Computed values

We ran LAK on r²SCAN geometries on an O atom (bonded to 2 In and 1 Zn; 3.41 Å from the defect) at an O vacancy holding two H (charge +2; as one H on metal and a hydroxyl; the missing O was bonded to 2 In and 2 Zn; nearest metals Zn at 1.9 Å, Zn at 2.0 Å, In at 2.3 Å, In at 2.7 Å and Ga at 3.5 Å) in low-density amorphous InGaZnO4 (5.24 g/cm³) (remark: such values missed their lab check; a learned potential made the glass) and found that its quadrupole coupling C_Q of ¹⁷O is 5.77 MHz.
When a C atom (in C4H10Al; bonded to 3 H and C; one of 2 alike) of the adsorbed product of the step O-H* + AlEt3 → O-AlEt2* + C2H6 on am-HfO2 with a surface OH concentration of 6.7 per nm² (adsorbed at an areal density of 0.84/nm²) is calculated with HSE06 ΔSCF on r²SCAN+rVV10 geometries (remark: its lab check passed, but had no case like this; one small patch, and a learned potential made the glass; the product may have lower forms), the core-level C 1s binding energy (from the vacuum level of the adsorbate-free surface, calibrated to one measured line) is 288.91 eV.
When W on the Zr site (WZr) in tetragonal zirconia is calculated with hybrid DFT (HSE06), the distance from the W atom to its nearest neighbour, O (charge -4) is 1.92 Å and the displacement of the W atom from the lattice site (charge -4) is 0.71 Å.
When the transition state for gas-phase oxidative addition of HCl to Ru(C6H6) to give RuH(C6H6)Cl (on the singlet surface) is calculated with ωB97X-D3(BJ) (remark: spin-contaminated), the Cl-H distance (breaking bond) is 1.29 Å, the Cl-H Mayer bond order (breaking bond) is 0.92, the Ru-Cl distance (forming bond) is 2.55 Å, the Ru-Cl Mayer bond order (forming bond) is 0.34, the Ru-H distance (forming bond) is 2.55 Å and the Ru-H Mayer bond order (forming bond) is 0.04.
When SiF2(ads) on Ir(111) is calculated with rev-vdW-DF2 (remark: this method missed its lab check on binding energies), the harmonic free energy of adsorption at 10 Pa (200 °C) is -1.85 eV, the harmonic free energy of adsorption at 10 Pa (300 °C) is -1.60 eV and the harmonic free energy of adsorption at 10 Pa (400 °C) is -1.34 eV.
We ran RPBE + Boltzmann transport on ScCu2Si2 (I4/mmm) (remark: the same calculation in r2SCAN missed its lab check) and found that its phonon-limited resistivity at 673 K (along a) is 25.9 μΩ cm, its phonon-limited resistivity at 673 K (along c) is 28.5 μΩ cm and its phonon-limited resistivity at 673 K (averaged over directions) is 26.7 μΩ cm.
When the band of the O-H stretch of OH bonded to Hf (the lower in wavenumber of 2 such; one mode per cell) at the reacting site after the step Hf-O-H* + SiH3(NiPr2) → Hf-O-SiH3* + HNiPr2 (earlier: HfCl4 binds at O-H and loses Cl as HCl, then H2O replaces the grafted group's Cl with OH, releasing HCl (three times)) on hydroxylated α-cristobalite SiO2(101) (single silanols, 4.9 OH/nm²) (1.6 nm² surface cell) is calculated with rev-vdW-DF2 (remark: not checked against measurements; the product may have lower forms), the infrared intensity (per cell, field normal to the surface) is 15 km/mol.
When the wet-etch step in which aqueous HF2⁻ breaks the Si-Ge bond of the SiGe cluster model Si(GeH3)2F-GeH3 (plus 3 explicit H2O, etchant conc. 1 M, proceeding associatively) is calculated with ωB97M-V/SMD//B3LYP-D4 (remark: this method missed its lab check; the change with temperature is unreliable; rough, as its top isn't a saddle; ωB97M-V's barriers for Ge and SiGe are far above those from measured etch rates), the Gibbs energy barrier at 80 °C (largest rise from the reactants or any minimum reached first) is 65.1 kJ/mol and the log10 of the Eyring rate per bond in s⁻¹ (80 °C, 1 mol/L of etchant) is 3.2.
We ran r²SCAN with semicore states on an O atom (bonded to 2 In and 1 Ga at 1.84 to 2.16 Å) in amorphous In-Ga-Zn oxide (In:Ga:Zn = 5:1:6) (defect-free, quenched sample 4) (remark: such values missed their lab check; a learned potential made the glass) and found that its quadrupole coupling C_Q of ¹⁷O is 5.04 MHz.
We ran RPBE//rev-vdW-DF2 on the reaction Ni(C2H5)Cl* → NiCl* + C2H5* on Al/Ni-terminated NiAl(110) and found that its activation barrier from the adsorbed reactant is 0.71 eV.
When the reaction GeH4(g) + Cl* → H* + GeH3Cl(g) (exchange with a surface group; the two bonds swap partners) at a surface Si atom that is rebonded to a step on Cl-covered Si(001)-2×1 with rebonded SB steps (4.73 nm² cell) is calculated with transition-state theory on ωB97M-V//r²SCAN+rVV10 with a CCSD(T) cluster correction (remark: not checked against measurements), the log10 of the rate of crossing the barrier in s⁻¹ (from the gas at 1 Torr, per free site, 400 °C) is -9.0, the log10 of the rate of crossing the barrier in s⁻¹ (from the gas at 1 Torr, per free site, 600 °C) is -6.2, the log10 of the rate of crossing the barrier in s⁻¹ (from the gas at 1 Torr, per free site, 800 °C) is -4.4, the log10 of the rate of crossing the barrier in s⁻¹ (from the gas at 1 Torr, per free site, 1000 °C) is -3.2, the log10 of the rate constant of crossing the barrier in s⁻¹ (from the adsorbed state, 400 °C) is -1.7 and the log10 of the rate constant of crossing the barrier in s⁻¹ (from the adsorbed state, 600 °C) is 1.5.
We ran PBE0-D3(BJ)//ωB97X-D3(BJ) on gaseous GaMe3(OH2) (name: aquatrimethylgallium) (remark: not checked against measurements) and found that its vertical ionization energy is 8.84 eV and its adiabatic ionization energy is 7.79 eV.
We ran HSE06-D3(BJ)//r²SCAN+rVV10 on the etch step (*Ge)2(*GeBr)GeBr + Br2(g) → (*Ge)2GeBr2 + *GeBr2 (Br2 breaking the Ge-Ge dimer bond) on Ge(100)-2×1 with the dangling bond of every dimer atom saturated by one Br (cell area 1.28 nm²) (remark: its k-points omit Γ, so the gap may be too wide) and found that its calculated gap of the thin slab with its surface states (before the step) is 1.64 eV, its highest occupied level of the slab (before the step, relative to vacuum) is -6.30 eV, its lowest unoccupied level of the slab (before the step, relative to vacuum) is -4.66 eV and its calculated gap of the thin slab with its surface states (with the products adsorbed) is 1.42 eV.
We ran PBEsol on HSE06 geometries on the model's 16 Si atoms bonded to three Si and one O in the Si0.75Ge0.25 in a stack of SiO2 on Si0.75Ge0.25(110) strained to Si (remark: atoms' shifts narrowly missed their lab check; one small model of the interface; the frozen core made Si's shifts 12% too large in test molecules) and found that its mean initial-state Si 2p binding-energy shift (relative to the mean line inside the Si0.75Ge0.25) is 0.31 eV, its lowest initial-state Si 2p binding-energy shift (relative to the mean line inside the Si0.75Ge0.25) is 0.10 eV and its highest initial-state Si 2p binding-energy shift (relative to the mean line inside the Si0.75Ge0.25) is 0.53 eV.
We ran transition-state theory on r²SCAN+rVV10 on the reaction Hf(NMe2)4 → Hf(NMe2)3* + NMe2* (Hf(NMe2)4 = tetrakis(dimethylamido)hafnium) at a full inhibitor layer of butyl(dimethylamino)dimethylsilane (bound by SiMe2(nBu)(NMe2) → SiC8H20N* + ½ H2; 1.3 per nm²) on pristine Cu(111) (1.48 nm² slab cell, gas phase at 10 Pa) (remark: not checked against measurements; an unconfirmed saddle; the inhibitors move aside, over an unknown barrier; with estimated vibrations) and found that its log10 of the prefactor of the reaction from the adsorbed state in s⁻¹ (250 °C) is 9.9 and its log10 of the rate constant of the reaction from the adsorbed state in s⁻¹ (250 °C) is -1.1.
We ran LAK with a full core hole on r²SCAN geometries on an O atom (neighbours Zn at 1.98 Å (which has 4 O), Zn at 2.04 Å (4 O), Zn at 2.15 Å (5 O), In at 2.29 Å (5 O), Zn at 2.29 Å (5 O)) in amorphous In-Zn-O with In:Zn = 1:3 (melt-quench model no. 2, without defects, 1 eV smearing, energy calibration from the experimental ZnO peak position) (remark: such values missed their lab check; a learned potential made the glass) and found that its onset of the O K-edge absorption (where the cross-section reaches 0.25 Mb) is 531.65 eV, its centroid of the O K-edge absorption (over 528 to 548 eV) is 538.28 eV, its peak energy of the O K-edge absorption (1st of 3 peaks) is 535.0 eV, its peak energy of the O K-edge absorption (2nd of 3 peaks) is 537.3 eV and its peak energy of the O K-edge absorption (3rd of 3 peaks) is 547.1 eV.
When gaseous allyl (name: allyl radical) is calculated with binary-encounter-Bethe (BEB) theory on Hartree-Fock orbitals with an ωB97M-V threshold (remark: not checked against measurements), the electron energy at the peak of the ionization cross section is 74 eV.
When the reaction Co* + WF6(g) → [1 W in Co's place, with 4 F adsorbed]* + CoF2(g) at a top Co atom (originally bonded to 5 O) on adsorbate-free CoO(100) (1.42 nm² supercell) is calculated with RPBE//r²SCAN+rVV10 (remark: not checked against measurements; its electronic state is in doubt; the new atom lies far from the old one's site), the reaction energy of the conversion is -0.30 eV.
We ran PBE0-D3(BJ)//ωB97X-D3(BJ) on the process ZnCl(g) + e⁻ → Zn⁺(g) + Cl(g) + 2e⁻ (remark: not checked against measurements) and found that its thermochemical threshold energy at 0 K is 11.52 eV.
When BO adsorbed on the Al-terminated RuAl(100) surface is calculated with rev-vdW-DF2 (remark: this method missed its lab check), the formation energy (against BH3(g), H2O(g) and H2(g)) is -1.89 eV.
When the reaction [C2H2N3]* + MoO2Cl2 → Cl* + [C2H2N3]MoO2Cl* at a full inhibitor layer of 1,2,4-triazole (bound by triazole → C2H2N3* + ½ H2; 5.6 per nm²), less one molecule per cell, on clean (100) surface of TiN (1.78 nm² slab cell, gas phase at 10 Pa) is calculated with transition-state theory on r²SCAN+rVV10 (remark: not checked against measurements; in the adsorbed product the ligand only bridges to the surface; with estimated vibrations), the log10 of the reverse rate constant in s⁻¹ (400 °C) is -1.0.
We ran HSE06 on r²SCAN+rVV10 geometries on zinc and hafnium co-doped zinc blende GaN, 12.5 at.% Zn and 12.5 at.% Hf on the cation sublattice (no applied stress, one SQS realization with cell contents Ga36Zn6Hf6N48) (remark: this method missed its lab check) and found that its calculated band gap (counting any defect levels) is 2.66 eV.
When Zr on the Zn site (ZrZn) in wurtzite zinc oxide (P6_3mc) (q = +2, defect density 1×10²⁰ cm⁻³, without phonon-carrier scattering) is calculated with r²SCAN + T-matrix and Boltzmann transport (remark: this method missed its lab check on dopants that give free carriers; the defect's scattering is probably a little low; the change in the bonds probably reaches beyond the atoms calculated), the lattice thermal conductivity at 300 K (perpendicular to c) is 30.2 W/(m K) and the lattice thermal conductivity at 300 K (along c) is 27.3 W/(m K).
When the aqueous cleavage of the Zn-O bond of Zn(OH)(H2O)2-OGa(OH)2(H2O) (a cluster model of an oxide of In, Ga, Zn or Sn, such as IGZO or ITO) by HF (3 further explicit waters, etchant at 1 mol/L, a path on which the metal first binds the new group) is calculated with PBE0-D3(BJ)/SMD//B3LYP-D4 (remark: this method missed its lab check; the metal has fewer neighbors than in many solids, so may react far more easily than its film; the metal may hold too few waters; ωB97M-V's barriers on metals are below measured ones; forms with a further bridge, which can be much lower, were left out), the Gibbs energy barrier at 25 °C (largest rise from the reactants or any minimum reached first) is 27.7 kJ/mol and the log10 of the Eyring rate per bond in s⁻¹ (25 °C, 1 mol/L of etchant) is 7.9.